We ran r2SCAN on BaBe2Si2O7 in Pmn2_1 and found that its electron density of states mass is 0.45 m_e, its effective density of conduction states at 300 K is 7.7e+18 per cm³, its distance to the next conduction band is 0.74 eV, its hole mass is 6.2 m_e, its hole density of states mass is 11 m_e and its effective density of valence states at 300 K is 9.1e+20 per cm³.
When Na4Ba2SrAs4 in Immm is calculated with r²SCAN+rVV10, the electron density of states mass is 1.4 m_e, the effective density of conduction states at 300 K is 4.1e+19 per cm³, the distance to the next conduction band is 0.90 eV, the hole mass is 0.58 m_e, the hole density of states mass is 0.78 m_e and the effective density of valence states at 300 K is 1.7e+19 per cm³.
When K2FeO3 in C2/c is calculated with r²SCAN+U, the electron density of states mass is 11 m_e, the effective density of conduction states at 300 K is 9e+20 per cm³, the distance to the next conduction band of its spin is 1.51 eV, the hole mass is 4.2 m_e, the hole density of states mass is 8.1 m_e and the effective density of valence states at 300 K is 5.8e+20 per cm³.
We ran r2SCAN on Mg2IrH5 in I4mm and found that its electron density of states mass is 0.95 m_e, its effective density of conduction states at 300 K is 2.3e+19 per cm³, its distance to the next conduction band is 2.46 eV, its hole mass is 0.56 m_e, its hole density of states mass is 0.57 m_e and its effective density of valence states at 300 K is 1.1e+19 per cm³.
We ran r²SCAN+rVV10 on C7H9BrClNO4 in P-1 and found that its electron density of states mass is 4.1 m_e, its effective density of conduction states at 300 K is 2.1e+20 per cm³, its distance to the next conduction band is 0.06 eV, its hole mass is 4.8 m_e, its hole density of states mass is 4.5 m_e and its effective density of valence states at 300 K is 2.4e+20 per cm³.
When Cu2(CH4N2S)(CN)2 in P2_1 is calculated with r2SCAN, the electron density of states mass is 0.90 m_e, the effective density of conduction states at 300 K is 2.1e+19 per cm³, the distance to the next conduction band is 0.35 eV, the hole mass is 5.8 m_e, the hole density of states mass is 7.6 m_e and the effective density of valence states at 300 K is 5.3e+20 per cm³.
We ran r2SCAN on CuCrS2 in R3m and found that its electron density of states mass is 8.8 m_e, its effective density of conduction states at 300 K is 6.5e+20 per cm³, its distance to the next conduction band of its spin is 0.50 eV, its hole mass is 1.3 m_e, its hole density of states mass is 1.8 m_e and its effective density of valence states at 300 K is 6e+19 per cm³.
When ordered In0.5Al0.5F3 in P-31c is calculated with r2SCAN, the electron density of states mass is 0.60 m_e, the effective density of conduction states at 300 K is 1.2e+19 per cm³, the distance to the next conduction band is 1.25 eV, the hole mass is 11 m_e, the hole density of states mass is 12 m_e and the effective density of valence states at 300 K is 9.9e+20 per cm³.
We ran r²SCAN+U+rVV10 on BaFe2I8 in C2/m and found that its electron density of states mass is 3.1 m_e, its effective density of conduction states at 300 K is 1.3e+20 per cm³, its distance to the next conduction band of its spin is 0.00 eV, its hole mass is 2.0 m_e, its hole density of states mass is 2.6 m_e and its effective density of valence states at 300 K is 1e+20 per cm³.
When FrCoVF6 in C2/m is calculated with r²SCAN+U, the electron density of states mass is 24 m_e, the effective density of conduction states at 300 K is 2.9e+21 per cm³, the distance to the next conduction band of its spin is 0.01 eV, the distance to the conduction bottom of the other spin is 1.27 eV, the hole mass is 5.9 m_e and the hole density of states mass is 7.7 m_e.
We ran r²SCAN+rVV10 on TlLaBr4 in C2/c and found that its electron density of states mass is 15 m_e, its effective density of conduction states at 300 K is 1.5e+21 per cm³, its distance to the next conduction band is 0.00 eV, its hole mass is 3.9 m_e, its hole density of states mass is 7.0 m_e and its effective density of valence states at 300 K is 4.6e+20 per cm³.
We ran r²SCAN+rVV10 on Ba2ZnSb2 in Ibam and found that its electron density of states mass is 0.99 m_e, its effective density of conduction states at 300 K is 2.5e+19 per cm³, its distance to the next conduction band is 0.19 eV, its hole mass is 0.58 m_e, its hole density of states mass is 1.3 m_e and its effective density of valence states at 300 K is 3.6e+19 per cm³.
When NaCoZr2F11 in C2/m is calculated with r²SCAN+U, the electron density of states mass is 12 m_e, the effective density of conduction states at 300 K is 1.1e+21 per cm³, the distance to the next conduction band of its spin is 0.56 eV, the hole density of states mass is 32 m_e, the effective density of valence states at 300 K is 4.6e+21 per cm³ and the distance to the next valence band of its spin is 0.00 eV.
When Cs2HfBr4Cl2 in C2/m is calculated with r²SCAN+rVV10, the electron density of states mass is 4.0 m_e, the effective density of conduction states at 300 K is 2e+20 per cm³, the distance to the next conduction band is 0.10 eV, the hole mass is 2.5 m_e, the hole density of states mass is 5.9 m_e and the effective density of valence states at 300 K is 3.6e+20 per cm³.
When Na4AlV3O8 in C2/m is calculated with r²SCAN+U, the electron density of states mass is 2.5 m_e, the effective density of conduction states at 300 K is 1e+20 per cm³, the distance to the next conduction band of its spin is 0.36 eV, the distance to the conduction bottom of the other spin is 0.18 eV, the hole mass is 3.8 m_e and the hole density of states mass is 3.8 m_e.
When Cu2MoO4 in Fd-3m is calculated with r2SCAN, the electron density of states mass is 3.7 m_e, the effective density of conduction states at 300 K is 1.8e+20 per cm³, the distance to the next conduction band is 0.00 eV, the hole mass is 4.4 m_e, the hole density of states mass is 10 m_e and the effective density of valence states at 300 K is 8.1e+20 per cm³.
We ran r²SCAN+rVV10 on AlNSeBr3 in P2_1/c and found that its electron density of states mass is 11 m_e, its effective density of conduction states at 300 K is 9.1e+20 per cm³, its distance to the next conduction band is 0.00 eV, its hole mass is 5.6 m_e, its hole density of states mass is 11 m_e and its effective density of valence states at 300 K is 9.5e+20 per cm³.
When Na5ErMo4O16 in I41/a is calculated with r2SCAN, the electron density of states mass is 4.0 m_e, the effective density of conduction states at 300 K is 2e+20 per cm³, the distance to the next conduction band is 0.04 eV, the hole mass is 13 m_e, the hole density of states mass is 13 m_e and the effective density of valence states at 300 K is 1.1e+21 per cm³.
We ran r²SCAN+rVV10 on KAgSc2Br8 in P2/m and found that its electron density of states mass is 7.7 m_e, its effective density of conduction states at 300 K is 5.3e+20 per cm³, its distance to the next conduction band is 0.42 eV, its hole mass is 1.6 m_e, its hole density of states mass is 2.5 m_e and its effective density of valence states at 300 K is 1e+20 per cm³.
We ran r2SCAN on Na7US6 in R3 and found that its electron density of states mass is 11 m_e, its effective density of conduction states at 300 K is 9.3e+20 per cm³, its distance to the next conduction band of its spin is 0.07 eV, its hole density of states mass is 22 m_e, its effective density of valence states at 300 K is 2.6e+21 per cm³ and its distance to the next valence band of its spin is 0.41 eV.
We ran r2SCAN on CaNF in C2/m and found that its electron density of states mass is 4.2 m_e, its effective density of conduction states at 300 K is 2.2e+20 per cm³, its distance to the next conduction band of its spin is 0.98 eV, its hole mass is 4.0 m_e, its hole density of states mass is 7.3 m_e and its effective density of valence states at 300 K is 5e+20 per cm³.
When RbTlNpF6 in P-31c is calculated with r2SCAN, the electron density of states mass is 33 m_e, the effective density of conduction states at 300 K is 4.8e+21 per cm³, the distance to the next conduction band of its spin is 0.00 eV, the hole density of states mass is 24 m_e, the effective density of valence states at 300 K is 2.9e+21 per cm³ and the distance to the next valence band of its spin is 0.00 eV.
We ran r2SCAN on delafossite AgGaO2 in R-3m and found that its electron density of states mass is 0.37 m_e, its effective density of conduction states at 300 K is 5.7e+18 per cm³, its distance to the next conduction band is 4.63 eV, its hole mass is 0.98 m_e, its hole density of states mass is 5.2 m_e and its effective density of valence states at 300 K is 3e+20 per cm³.
We ran r²SCAN+rVV10 on Ga3HfBr7 in Cm and found that its electron density of states mass is 5.2 m_e, its effective density of conduction states at 300 K is 3e+20 per cm³, its distance to the next conduction band is 0.12 eV, its hole mass is 1.5 m_e, its hole density of states mass is 3.0 m_e and its effective density of valence states at 300 K is 1.3e+20 per cm³.
We ran r2SCAN on elpasolite Rb2KCuF6 and found that its electron density of states mass is 31 m_e, its effective density of conduction states at 300 K is 4.3e+21 per cm³, its distance to the next conduction band of its spin is 0.00 eV, its hole density of states mass is 38 m_e, its effective density of valence states at 300 K is 5.9e+21 per cm³ and its distance to the next valence band of its spin is 0.00 eV.
We ran r²SCAN+rVV10 on C2H5ClCuO4 in P21/c and found that its electron density of states mass is 9.1 m_e, its effective density of conduction states at 300 K is 6.9e+20 per cm³, its distance to the next conduction band of its spin is 0.00 eV, its distance to the conduction bottom of the other spin is 3.28 eV, its hole mass is 4.6 m_e and its hole density of states mass is 5.4 m_e.
When Cs4B2S5 in Cm is calculated with r²SCAN+rVV10, the electron density of states mass is 0.80 m_e, the effective density of conduction states at 300 K is 1.8e+19 per cm³, the distance to the next conduction band is 0.99 eV, the hole mass is 3.2 m_e, the hole density of states mass is 4.6 m_e and the effective density of valence states at 300 K is 2.5e+20 per cm³.
When AlCl4 in P-1 is calculated with r²SCAN+rVV10, the electron density of states mass is 22 m_e, the effective density of conduction states at 300 K is 2.5e+21 per cm³, the distance to the next conduction band is 1.69 eV, the hole mass is 3.4 m_e, the hole density of states mass is 3.7 m_e and the effective density of valence states at 300 K is 1.8e+20 per cm³.
We ran r²SCAN+rVV10 on CH7N7O4 in P-1 and found that its electron density of states mass is 7.7 m_e, its effective density of conduction states at 300 K is 5.4e+20 per cm³, its distance to the next conduction band is 0.27 eV, its hole mass is 18 m_e, its hole density of states mass is 14 m_e and its effective density of valence states at 300 K is 1.4e+21 per cm³.
We ran r²SCAN+rVV10 on C6H9N5O4 in P-1 and found that its electron density of states mass is 6.4 m_e, its effective density of conduction states at 300 K is 4e+20 per cm³, its distance to the next conduction band is 0.18 eV, its hole mass is 4.2 m_e, its hole density of states mass is 11 m_e and its effective density of valence states at 300 K is 9.7e+20 per cm³.
We ran r2SCAN on Ba3BiPu2O9 in P-3m1 and found that its electron density of states mass is 14 m_e, its effective density of conduction states at 300 K is 1.3e+21 per cm³, its distance to the next conduction band of its spin is 0.63 eV, its distance to the conduction bottom of the other spin is 0.79 eV, its hole mass is 11 m_e and its hole density of states mass is 7.5 m_e.
We ran r²SCAN+U on Mn2Fe3Cr(PO4)6 in P1 and found that its electron density of states mass is 6.5 m_e, its effective density of conduction states at 300 K is 4.2e+20 per cm³, its distance to the next conduction band of its spin is 0.07 eV, its distance to the conduction bottom of the other spin is 1.99 eV, its hole mass is 2.9 m_e and its hole density of states mass is 2.9 m_e.